Within DFT-r2SCAN, ruthenium incorporated on the tin sublattice in rutile SnO2 (1 in 8) is found to have a substitution energy of 2.4 eV.
Within PET-OMat-S (machine-learned potential), antimony incorporated on the selenium sublattice (next to 4 Hg) in MgHg3Se2Te2 (#25) (1 in 8) is found to have a substitution energy of 0.9 eV.
Bi substituting for Sn in TiSn3S7Se (R3m) (1 in 6) was studied in DFT (LDA) (remark: doubtful: it includes the strain energy of another functional's geometry), where its substitution energy equals 1.0 eV.
Within optB88-vdW, tantalum incorporated on the niobium sublattice (site 1 of 2) in NbIr (#51) (1 in 12) (remark: doubtful: it includes the strain energy of another functional's geometry) is found to have a substitution energy of -0.2 eV.
Within PET-OMAD-S (machine-learned potential), Zr substituting for La (4-fold site) in La5Ru2Sn (Fmmm) (1 in 20) is found to have a substitution energy of 0.5 eV.
Within BEEF-vdW, vanadium incorporated on the molybdenum sublattice in W2TiMoS8 (#156) (1 in 4) (remark: doubtful: it includes the strain energy of another functional's geometry) is found to have a substitution energy of 0.1 eV.
Within rVV10, As substituting for S (next to 3 Pt) in Sn2PtS2Se4 (P3m1) (1 in 8) is found to have a substitution energy of 0.4 eV.
Within HSE06+D3(BJ), hafnium incorporated on the zirconium sublattice in ZrI2Cl (#40) (1 in 8) is found to have a substitution energy of 0.3 eV.
Na substituting for Ca in CaAgRhH6 (F-43m) (1 in 8) was studied in mBEEF (remark: doubtful: it includes the strain energy of another functional's geometry), where its substitution energy equals 3.7 eV.
Aluminum incorporated on the germanium sublattice in YZrGe (#139) (1 in 10) was studied in MACE-MPA-0 (machine-learned potential), where its substitution energy equals 1.4 eV.
Au substituting for Pd in PdSn5 (Fmmm) (1 in 4) was studied in BEEF-vdW (remark: doubtful: it includes the strain energy of another functional's geometry), where its substitution energy equals 0.8 eV.
Tellurium incorporated on the sulfur sublattice (next to 1 Cd and 3 Hg) in MgCdHg6S8 (#111) (1 in 16) was studied in r²SCAN+rVV10+SOC (remark: doubtful: it includes the strain energy of another functional's geometry), where its substitution energy equals 0.5 eV.
Within DFT-r2SCAN, cadmium incorporated on the indium sublattice (12-fold site) in YAgIn5 (#123) (1 in 20) is found to have a substitution energy of 0.0 eV.
Mercury incorporated on the cadmium sublattice (site 1 of 2) in CdZnS2 (#8) (1 in 8) was studied in DFT-HSE06 (remark: doubtful: it includes the strain energy of another functional's geometry), where its substitution energy equals 1.1 eV.
Within DFT-HSE06, aluminum incorporated on the bismuth sublattice in alpha-Bi2Se3 (1 in 14) (remark: doubtful: it includes the strain energy of another functional's geometry) is found to have a substitution energy of -1.0 eV.
Indium incorporated on the cadmium sublattice in CdZnO2 (#65) (1 in 8) was studied in vdW-DF-C09 (remark: doubtful: it includes the strain energy of another functional's geometry), where its substitution energy equals -0.8 eV.